Simulation summary

| crystal | space group | case | functional | remark | result |
|---|---|---|---|---|---|
| WVS3Se | P3m1 | on the lattice of WMoS3Se | rVV10 | - | average nearest-neighbor distance ⟨d$_{NN}$⟩ 2.434 Å; average of the 6 shortest interatomic distances from the V site 2.417 Å |
| Ru$_{5}$Co | #164 | ε$_{biax}$ = +3% in the (0001) plane, all other strains zero | DFT-PBE | - | average nearest-neighbor distance ⟨d$_{NN}$⟩ 2.639 Å; shortest Co–X distance (X in the first shell) 2.603 Å; maximum first-shell Co–neighbour separation r$_{max}$ 2.785 Å |
| SnO$_{2}$ | #137 | - | DFT-PBE | doubtful | average nearest-neighbor distance ⟨d$_{NN}$⟩ 2.040 Å; average of the 4 shortest interatomic distances from the Sn site 2.040 Å |
| ZnPb2 | I4/mcm | on the lattice of ZnIn2 | DFT-PBE | - | average nearest-neighbor distance ⟨d$_{NN}$⟩ 2.920 Å; average of the 15 shortest interatomic distances from the Pb site 3.402 Å |